Computed values

Calculations on the band of the bend of SiH bonded to three Si (4 modes per cell) at the reacting site after the step Si-H* + SiMe3(NMe2) → Si-SiMe3* + HNMe2 on H-passivated Si(110) surface with one H bonded to each top-layer Si (1.3 nm² cell) with PBEsol (remark: not checked against measurements; the product may have lower forms) yield an integrated IR absorption intensity per cell, polarised along the surface normal of 1.6 km/mol.
Calculations on the band of the Si-C stretch of CH3 bonded to Si (mixed with the motion of the slab's own bonds; 8 modes per cell) on α-cristobalite SiO2(101) with 4.9 Si-CH3 per nm² (1.6 nm² cell) with rev-vdW-DF2 (remark: not checked against measurements; less sure, as it couples to atoms that were held) yield an integrated IR absorption intensity per cell, polarised along the surface normal of 170 km/mol.
Calculations on the band of the bend of NH bonded to two Si (the lower in wavenumber of 2 such; one mode per cell) at the reacting site before the step N-H* + Hf(NMe2)4 → N-Hf(NMe2)3* + HNMe2 on NH₂/NH-terminated β-Si₃N₄(0001) (6.0 NH₂ nm⁻², 6.0 NH nm⁻²) (1.5 nm² cell) with rev-vdW-DF2 (remark: not checked against measurements) yield an integrated IR absorption intensity per cell, polarised along the surface normal of 1.8 km/mol.
Calculations on the band of the skeletal bend at Mo bonded to Cl and three O (mixed with the skeletal bend at Ge bonded to three Ge and O; the lower in wavenumber of 2 such; one mode per cell) at the reacting site after the step O-H* + MoO2Cl2 → O-MoO2Cl* + HCl on OH/H-terminated Ge(100)-(2×1) (one of each per dimer, all OH on the same side of the dimer row) (1.3 nm² cell) with PBEsol (remark: not checked against measurements; the product may have lower forms; rough, from few k-points) yield an integrated IR absorption intensity per cell, summed over both in-plane polarisations of 1.1 km/mol.
Calculations on the band of the N-H stretch of hydrogen-bonded NH bonded to three Al (one mode per cell) at the reacting site after the step N-H* + MoO2Cl2 → N-MoO2Cl* + HCl on AlN(10-10), with one NH2 on each top Al and one H on each top N (0.9 nm² cell) with r²SCAN+rVV10 (remark: not checked against measurements; the product may have lower forms) yield an integrated IR absorption intensity per cell, polarised along the surface normal of 82 km/mol.
Calculations on the band of the umbrella of SiH3 bonded to Si (2 modes per cell) at the reacting site after the step Si2H6(g) → SiH3* + SiH3* (at the two atoms of one dimer (bare Si and bare Si)) on Si₀.₂₅Ge₀.₇₅(001)-2×1:H (termination intact outside the reaction site) (2.5 nm² cell) with PBEsol (remark: not checked against measurements; the product may have lower forms; rough, from few k-points) yield an integrated IR absorption intensity per cell, summed over both in-plane polarisations of 290 km/mol.
With PBEsol, we obtain for the band of the bend of CH bonded to two C (mixed with the C-C stretch of CH bonded to two C; skeletal bend at C bonded to two C and N; the 2nd highest in wavenumber of 9 such; one mode per cell) at the reacting site after the step OH* + aniline → NHPh* + H2O on hydroxylated monoclinic HfO2(-111), with 2.3 terminal OH and 2.3 bridging OH per nm² (1.3 nm² cell) (remark: not checked against measurements; the product may have lower forms) an integrated IR absorption intensity per cell, polarised along the surface normal of 1.5 km/mol.
With PBEsol, we obtain for the band of the Si-H stretch of SiH bonded to three C (the higher in wavenumber of 2 such; 2 modes per cell) at the reacting site after the step SiH4(g) → SiH3* + H* (at two bonded surface atoms (bare Si and bare C)) on otherwise H-passivated (112̄0) surface of 4H-SiC (1.1 nm² cell) (remark: not checked against measurements; the product may have lower forms; rough, from few k-points) an integrated IR absorption intensity per cell, summed over both in-plane polarisations of 130 km/mol.
With PBEsol, we obtain for the band of the skeletal bend at Al bonded to six O (mixed with the Al-O stretch of OH bonded to two Al and Mo; Al-O stretch of O bonded to two Al and Mo; one mode per cell) at the reacting site after the step O-H* + O-MoF5* → (O)2MoF4* + HF (earlier: MoF6 binds at O-H and loses F as HF) on α-Al₂O₃(0001) (hydroxylated, bridging OH: 15.3 nm⁻²) (1.4 nm² cell) (remark: not checked against measurements; the product may have lower forms; less sure, as it couples to atoms that were held) an integrated IR absorption intensity per cell, polarised along the surface normal of 8.5 km/mol.
Calculations on the band of the antisymmetric C-H stretch of CH3 bonded to Si (6 modes per cell) at the reacting site after the step O-H* + SiMe3(NMe2) → O-SiMe3* + HNMe2 on hydroxylated monoclinic ZrO2(-111), with 4.5 bridging OH per nm² (1.3 nm² cell) with PBEsol (remark: not checked against measurements; the product may have lower forms; rough, from few k-points) yield an integrated IR absorption intensity per cell, summed over both in-plane polarisations of 16 km/mol.
With r²SCAN+rVV10, we obtain for the band of the bend of AsH bonded to three Ga (12 modes per cell) on GaAs(110), with one OH on each top Ga and one H on each top As (1.4 nm² cell) (remark: not checked against measurements) an integrated IR absorption intensity per cell, polarised along the surface normal of 1.5 km/mol.